{"compound": "LiInO", "space_group": "P4/mmm, No. 123", "method": "LDA", "crystal density [g/cm^3]": 6.018, "average nearest-neighbor distance [Å]": 2.119, "a [Å]": 2.931, "c [Å]": 4.424, "mean Li-site bond distance (CN = 2) [Å]": 2.073}